First-principles data

[PET-OMat-S (machine-learned potential)] NbCo2 (space group P63/mmc), -0.8% biaxial strain in the (0001) plane: E_strain = 2.096 meV per atom, avg. in-plane stress (+ = tension) = -3.371 GPa
[PET-OMAD-S+D3(BJ) (machine-learned potential)] In2Ga2SSe3 (space group Pm), -1.2% biaxial strain in the (001) plane: E_strain = 2.228 meV per atom, avg. in-plane stress (+ = tension) = -1.250 GPa
[PET-MAD-S 1.6 (machine-learned potential)] hexagonal tungsten silicide (space group P6222, No. 180), +1.6% uniaxial strain along [1-100]: E_strain = 3.945 meV per atom, uniaxial stress (tension positive) = 5.792 GPa
[r²SCAN+D3(BJ)] B8 aluminium arsenide, -2% biaxial strain in the (0001) plane (remark: doubtful): E_strain = 7.299 meV per atom
[MACE-MPA-0+D3(BJ) (machine-learned potential)] alpha-strontium monoaluminate, -1.5% biaxial strain in the (100) plane: E_strain = 2.360 meV per atom, avg. in-plane stress (+ = tension) = -1.847 GPa
[PET-OMat-S (machine-learned potential)] monoclinic CoNi7Si2Ge2 (space group Pm, No. 6), +1% biaxial strain in the (010) plane: E_strain = 1.545 meV per atom, avg. in-plane stress (+ = tension) = 2.157 GPa
[r²SCAN] tetragonal CaTiIrAl (space group P4/nmm, No. 129), -1.5% biaxial strain in the (110) plane, other dimensions held: E_strain = 6.985 meV per atom, avg. in-plane stress (+ = tension) = -4.156 GPa
[SevenNet-0 (machine-learned potential)] rhombohedral Zn4Hg3Se3Te4 (space group R3m, No. 160), +1% biaxial strain in the (0001) plane: E_strain = 1.129 meV per atom, avg. in-plane stress (+ = tension) = 0.602 GPa
[MEAM (force field)] delta-Pd2Al3 (space group P-3m1), -1% uniaxial strain along [1-100]: E_strain = 0.460 meV per atom, uniaxial stress (tension positive) = -0.985 GPa
[PET-MAD-S 1.6 (machine-learned potential)] triclinic Al5GaN5As (space group P1, No. 1), +2.4% biaxial strain in the (001) plane: E_strain = 13.14 meV per atom, avg. in-plane stress (+ = tension) = 7.050 GPa
[SevenNet-l3i5+D3(BJ) (machine-learned potential)] Rb2MgCdF6 (space group Fm-3m), -2% biaxial strain in the (001) plane: E_strain = 5.579 meV per atom, avg. in-plane stress (+ = tension) = -3.002 GPa
[rev-vdW-DF2] monoclinic elemental sulfur (space group P21/c, No. 14), +1% biaxial strain in the (010) plane: E_strain = 0.037 meV per atom, avg. in-plane stress (+ = tension) = 0.178 GPa
[MACE-MPA-0 (machine-learned potential)] trigonal In2AlAs2Sb (space group P-3m1, No. 164), -0.5% biaxial strain in the (0001) plane: E_strain = 0.272 meV per atom, avg. in-plane stress (+ = tension) = -0.367 GPa
[PBEsol] antiperovskite Sr3GeO (space group Pnma, No. 62), -1.2% uniaxial strain along [010]: E_strain = 1.032 meV per atom, uniaxial stress (tension positive) = -1.074 GPa
[SevenNet-0 (machine-learned potential)] Mg7Zn (space group P-6m2), -1% uniaxial strain along [1-100]: E_strain = 0.178 meV per atom, uniaxial stress (tension positive) = -0.255 GPa
[PET-OMat-S+D3(BJ) (machine-learned potential)] monoclinic Na4K2I5Cl (space group C2/m, No. 12), +3.6% shear strain between [010] and [001]: E_strain = 1.235 meV per atom, τ = 0.324 GPa
[PET-MAD-S 1.6 (machine-learned potential)] rhombohedral In3Ga4P3Sb4 (space group R3m, No. 160), +2.25% uniaxial strain along [0001], other dimensions held: E_strain = 4.691 meV per atom, uniaxial stress (tension positive) = 2.394 GPa
[rVV10] C2H6N10O2 (space group P-1), -1% biaxial strain in the (001) plane: E_strain = 0.384 meV per atom, avg. in-plane stress (+ = tension) = -0.734 GPa
[r²SCAN] rhombohedral Cd2HfTiO6 (space group R3, No. 146), +3% uniaxial strain along [0001], other dimensions held: E_strain = 6.449 meV per atom, uniaxial stress (tension positive) = 5.827 GPa
[PBEsol] orthorhombic In6PAs5 (space group C222, No. 21), +3% biaxial strain in the (100) plane: E_strain = 10.37 meV per atom, avg. in-plane stress (+ = tension) = 2.082 GPa
[LDA] Zr2Pd2InP (space group I-42d), +2.25% biaxial strain in the (100) plane: E_strain = 10.85 meV per atom, avg. in-plane stress (+ = tension) = 4.248 GPa
[PET-OMat-S+D3(BJ) (machine-learned potential)] orthorhombic SrAg2GeS4 (space group Pmn21, No. 31), +3% biaxial strain in the (100) plane (remark: doubtful: it relaxed to a cell whose proportions differ from the given one's by over 8%): E_strain = 3.947 meV per atom, avg. in-plane stress (+ = tension) = 0.787 GPa
[SOGGA] orthorhombic AlBiS (space group Cmc21, No. 36), -2% biaxial strain in the (001) plane (remark: doubtful): E_strain = 6.448 meV per atom
[MACE-MPA-0 (machine-learned potential)] monoclinic MgPbSn2Se4 (space group P2/m, No. 10), +1.8% shear strain between [100] and [010]: E_strain = 0.558 meV per atom, τ = 0.370 GPa